Simulation summary

1. reaction of TiCl3I with HI to form TiCl2I2 and HCl in the gas phase: ωB97X-D3(BJ) distance between the Ti and Cl atoms of the reacting bond in the first reactant 2.16 Å, Ti–Cl Mayer bond order in the first reactant (reacting bond) 1.21, Hirshfeld partial charge on the Ti atom of the first reactant 0.36 e, H–I interatomic distance for the bond undergoing reaction in the second reactant 1.61 Å, BO_Mayer(H–I) of the reacting bond in reactant 2 0.99
2. zinc-blende InP, Cr incorporated on the In sublattice, total magnetic moment 2 μB for q = +1 and 3 μB for q = 0: DD-r2SCAN (remark: may be a broken-symmetry spin state; from an extrapolated curve; such barriers missed their lab check, and real ones can be far lower) classical barrier for electron capture at charge state +1 (configuration-coordinate diagram) 0.96 eV
3. amorphous HfO2 surface with F at an areal density of 6.7 atoms/nm², C atom (bonded to 3 H and C; C-C 1.52 Å) of intact adsorbed Ru(EtCp)2, at a coverage of 0.84/nm²: PBEsol ΔSCF on r2SCAN+rVV10 geometries (remark: not checked against measurements; one small patch, and a learned potential made the glass; the surface is metastable, as it has a lower form) core-level C 1s binding-energy shift (relative to C bonded to 3 H and C in gaseous Ru(EtCp)2) -0.33 eV
4. 4H-SiC, Cl incorporated on the C sublattice neighboring a Si monovacancy, at the h site of C and the k site of Si, spin moment 1 μB in charge state 0 and 0 μB in charge state -1: HSE06 (remark: the carrier changes its orbital on the way; such barriers missed their lab check, and real ones can be far lower) classical barrier for electron capture at charge state 0 (configuration-coordinate diagram) 0.43 eV, activation barrier for capture of an electron at charge 0, Marcus model 0.49 eV, Marcus barrier height for hole trapping at the defect with charge -1 1.57 eV
5. β-Ga2O3 (space group C2/m), Zn on Ga's site next to interstitial Li, charge +2, spin 1, on the Ga site with 4 O at a mean 1.84 Å, about Cs symmetry, nucleus: Ga with 6 O at 1.92 to 2.06 Å, 2.02 Å from the atom with the most spin, mean of 2 alike: r2SCAN on HSE06 geometries (remark: the isotropic part lacks core polarization; in a test radical the isotropic part was over 25% off the all-electron value) gallium-69 contact hyperfine constant -29.9 MHz, ⁶⁹Ga anisotropic hyperfine parameter b (A∥ = a + 2b) 0.24 MHz
6. amorphous multicomponent oxide with In, Ga and Zn cations in a mole ratio of 3:1:1, In atom (bonded to 6 O; 3.18 Å from the defect) at interstitial H (charge -1; as H on metal; nearest metals Zn at 1.9 Å, In at 1.9 Å, In at 2.1 Å, In at 3.1 Å and In at 3.2 Å): r2SCAN (remark: not checked against measurements; a learned potential made the glass; usually not the lowest form at this charge; includes a lasting rearrangement of the glass; without the cell's charged background, about 0.2 eV higher per unit of positive charge; with the core hole its sign may differ) initial-state In 1s core-level shift (CLS) from the mean In binding energy in the defect-free film 0.00 eV, In 1s binding energy shift without final-state effects, relative to the same atom in the absence of the defect 0.22 eV
7. amorphous In-Zn mixed oxide with a molar In-to-Zn ratio of 1:1, O atom (neighbours In at 2.03 Å (which has 5 O), In at 2.12 Å (5 O), In at 2.20 Å (6 O); 2.98 Å from the defect) at interstitial H (charge -1; as H on metal; nearest metals In at 1.8 Å, Zn at 2.6 Å, In at 3.1 Å, Zn at 3.1 Å and Zn at 3.1 Å): r2SCAN ΔSCF (remark: not checked against measurements; a learned potential made the glass; usually not the lowest form at this charge; without the cell's charged background, about 0.2 eV higher per unit of positive charge) O 1s chemical shift in binding energy, referenced to the average of all O sites in the defect-free film -0.61 eV
8. Ti dopant at the fcc-Al Σ19[1-10](331) STGB, areal solute density 1/0.87 nm⁻²: PBEsol (remark: only its sign in r2SCAN was checked against measurements; may depend on the cell's size) solute-induced change in the work of separation per solute atom in the Rice-Wang model, lowest-energy site on either fracture surface (negative = embrittling) 0.01 eV